Calculated properties

We ran DFT-PBEsol on GaAlPSb (space group P3m1) ((0001)-plane biaxial strain: +2%) and found that its average volume per atom is 25 Å³/atom.